Calculated properties

## dehydrated amorphous SiO₂ with strained, exposed Si sites and 1.4 free OH/nm², surface O atom (bonded to Si, and to Si of the adsorbate; level with the adsorbate-free surface's top heavy atom) beside reacted SiPh(OMe)3 (split into C8H11O2Si (on O) and CH3O (on Si)), areal coverage of 0.69 per square nanometer
PBEsol ΔSCF on r2SCAN+rVV10 geometries results
remark: its lab check passed, but had no case like this; one small patch, and a learned potential made the glass; the surface is metastable, as it has a lower form; other products may be lower
core-level O 1s binding energy (from the vacuum level of the adsorbate-free surface, calibrated to one measured line): 537.01 eV
core-level O 1s binding-energy shift (relative to the substrate's own line): -1.16 eV

## freestanding Hf₀.₅Zr₀.₅O₂ membrane with (110) faces and 6 cation layers, derived from the tetragonal P42/nmc polymorph, cations ordered in alternating Hf and Zr planes, 2 H₂O added to each face of the 26 Å² surface cell, Miller indices for a 3.6 × 3.6 × 5.2 Å cell
r2SCAN+rVV10 results
remark: not checked against measurements; it may have no barrier to the lower form; only metastable
effective coordination number in cation layer 1 (counted from the surface, mean of both faces): 7.6
effective coordination number in cation layer 2 (counted from the surface, mean of both faces): 6.3
effective coordination number in cation layer 3 (counted from the surface, mean of both faces): 6.8

## indium gallium zinc oxide (InGaZnO₄) (P2/m), N on the O site, ordered-cation cell, O site, neighbours 2 Ga + 2 Zn, d_avg = 1.99 Å, M = 2 μB (q = +1), M = 1 μB (q = 0), metastable at q = 0
HISS results
remark: one charge is never the lowest (negative U); such values missed their lab check
relaxation energy (charge +1, from the geometry of charge 0): 0.94 eV
Huang Rhys factor (charge +1, from the geometry of charge 0): 26
effective phonon energy (charge +1, along the +1/0 configuration coordinate): 30 meV
relaxation energy (charge 0, from the geometry of charge +1): 1.11 eV
Huang Rhys factor (charge 0, from the geometry of charge +1): 28
effective phonon energy (charge 0, along the +1/0 configuration coordinate): 35 meV

## beta-Si₃N₄ (P6₃/m), diffusion of interstitial Mn, path: the lowest for long-range travel along one line, charge 0
r2SCAN results
remark: the supercell may bias an open shell's anisotropy; a doubtful electronic state; not checked against measurements
slope of the migration barrier with tensile biaxial strain in the (001) plane: -61 meV/%
slope of the migration barrier with tensile strain under uniaxial stress along [100] (minimum over orientations): -53 meV/%
slope of the migration barrier with tensile strain under uniaxial stress along [100] (maximum over orientations): 5 meV/%